DFT results

reaction (Cp)* → cyclo[CCHCHCHCH]* + H* on Si-terminated C49-TiSi2(021) (axes a < c < b); harmonic transition-state theory on rev-vdW-DF2 (remark: this method missed its lab check on barriers); log10 of the rate constant of the forward reaction in s⁻¹ at 200 °C: 5.6; log10 of the rate constant of the forward reaction in s⁻¹ at 300 °C: 7.0; log10 of the rate constant of the forward reaction in s⁻¹ at 400 °C: 7.9; log10 of the reverse reaction rate per site in s⁻¹ at unit coverages and 300 °C: 3.9
the aqueous equilibrium [VO(OH)3] + C2H5NO2 ⇌ [VO2(C2H4NO2)(H2O)] + H2O, ligand, in any protonation state: glycinate; LC-ωPBE-D3(BJ)/SMD//B3LYP-D4 with no outer waters (remark: not checked against measurements, and ωB97M-V/SMD's mean absolute error on binding constants is 8.1 log units); log_10 K (25 °C): 1.3
amorphous multicomponent oxide with In, Ga and Zn cations in a mole ratio of 5:1:6, O atom (bonded to 2 In and 2 Zn at 1.91 to 2.26 Å), no defects, quench #2; r2SCAN with semicore states (remark: such values missed their lab check; a learned potential made the glass); ¹⁷O quadrupolar coupling constant C_Q: 2.97 MHz
Al replacing In, plus added H, near the interface of an amorphous Al2O3 layer on amorphous In3GaZn2O8, d_int = 2.3 Å (in a-In3GaZn2O8, from interface #1); HSE (remark: one site in one model); total spin moment in charge state -1: 0.00 μB